HfSi5N8 [Pm] / GFN1-xTB (tight binding) (remark: doubtful) / conduction-band effective mass 6.48 m_e